Computed values

## LaScSe₂ (lanthanum scandium selenide), (112̄0)-cut slab, about 12 Å thick (on the ordered crystal's own axes), with Y for the outermost La
r2SCAN meta-GGA results
electron work function: 2.87 eV

## intermetallic Sc₂RuSn(110) slab (space group P4/mmm, no. 123), 9.1 Å film
GGA-PBEsol results
electron work function: 4.00 eV

## ScHfIrCu (space group F-43m), (110) surface, 4.5 Å film
vdW-DF3-opt2 results
electron work function: 3.84 eV

## ordered MgZr₀.₅Ti₀.₅, (110)-cut slab, about 8 Å thick, with Zn for the outermost Mg
GGA-PBEsol results
electron work function: 3.71 eV

## intermetallic Mn₃Fe, (0001)-cut slab, about 12 Å thick ({0001} on the underlying hexagonal axes)
DFT-LDA results
remark: doubtful: the pseudopotential, basis or grid may have caused an error
electron work function: 4.55 eV

## ZrAg2 (space group I4/mmm), (100) surface, 8.8 Å film
r2SCAN meta-GGA results
electron work function: 3.93 eV

## intermetallic YPd₂Ga(100) slab (space group Pnma, no. 62), 10.9 Å film
HSE06 hybrid DFT results
electron work function: 4.30 eV

## intermetallic Sc₂RuPd(110) slab (space group P4/mmm, no. 123), 4.6 Å film
r2SCAN meta-GGA results
electron work function: 3.84 eV

## Ti₂GaC (titanium gallium carbide) (space group R3m, no. 160), (112̄0) surface plane, 6.1 Å film
GGA-PBEsol results
electron work function: 3.08 eV

## intermetallic La₅AgIn₄(110) slab (space group P4/mmm, no. 123), 10.4 Å film
r²SCAN+SOC results
electron work function: 2.85 eV

## intermetallic Ti₂NbPd₈(001) slab (space group C2/m, no. 12), 18.0 Å film
r²SCAN+D3(BJ)-ATM results
electron work function: 4.01 eV

## HfZr₂C₃ (hafnium zirconium carbide) (space group P3̄m1, no. 164), (101̄0) surface plane, 11.4 Å film
WC results
electron work function: 3.37 eV